Task: estimate the r²SCAN result for interstitial O in a heterostructure of monoclinic HfO2(001) between TiN(111) electrodes (at a depth of 3.5 Å into the electrode from interface 1, 6.3×10¹³ cm⁻²) (remark: one site in one model; the defect moves or rebonds away from this site; only metastable here; not checked against measurements).
Answer: defect formation energy for electrons exchanged with the electrode Fermi level, with respect to O2 molecules -0.08 eV